* clean TiN(100), reaction C2H5S2* → C2H4S + S* + H* at a full inhibitor layer of 1,2-ethanedithiol (bound by ethanedithiol → C2H5S2* + ½ H2; 3.4 per nm²), 1.78 nm² cell: transition-state theory on rev-vdW-DF2//r2SCAN+rVV10 (remark: r2SCAN+rVV10 missed its lab check on layers' densities and losses; faster ways of decomposing weren't searched; with estimated vibrations) log10 of the net turnover frequency in s⁻¹ at 150 °C, neglecting competing reactions -12.0, log10 of the net turnover frequency in s⁻¹ at 250 °C, neglecting competing reactions -6.8, log10 of the net turnover frequency in s⁻¹ at 350 °C, neglecting competing reactions -3.3, log10 of the net turnover frequency in s⁻¹ at 450 °C, neglecting competing reactions -0.8
* clean (111) facet of Ir, tetrakis(dimethylamido)hafnium adsorbed on a full inhibitor layer of (dimethylamino)trimethylsilane (bound by SiMe3(NMe2) → SiC5H14N* + ½ H2; 1.9 per nm²), less one molecule per cell,, 1.59 nm² cell, gas at 10 Pa: transition-state theory on r2SCAN+rVV10 (remark: not checked against measurements; with estimated vibrations) base-10 logarithm of the equilibrium fractional coverage of the intact adsorbate at 250 °C, without reactions 0.0
* amorphous Si3N4 with surface densities of 4.3 NH2 and 4.3 NH per nm², H2O adsorbed on a full inhibitor layer of 1,2,4-triazole (bound by triazole + NH2* → C2H2N3* + NH3; 3.4 per nm²), 1.16 nm² cell: r2SCAN+rVV10 (remark: this method missed its lab check on layers' densities and losses; one patch of a glass that a learned potential made; the slab has a lower form) molecular adsorption energy (negative if bound) -0.80 eV
* clean (111) facet of Cu, reaction [C8H17O3P]H* + HfCp(NMe2)3 → [C8H17O3P]Hf(C5H5)(NMe2)2* + HNMe2 (HfCp(NMe2)3 = (cyclopentadienyl)tris(dimethylamido)hafnium) at a full inhibitor layer of octylphosphonic acid (bound by OctPO3H2 → PC8H18O3* + ½ H2; 5.4 per nm²), 1.48 nm² cell, gas at 10 Pa: transition-state theory on rev-vdW-DF2//r2SCAN+rVV10 (remark: not checked against measurements; from a constrained structure, not a true saddle; the final products' energy is unknown; with estimated vibrations) log10 of the net turnover frequency in s⁻¹ at 150 °C, neglecting competing reactions -130.2, log10 of the net turnover frequency in s⁻¹ at 250 °C, neglecting competing reactions -105.8, log10 of the net turnover frequency in s⁻¹ at 350 °C, neglecting competing reactions -89.2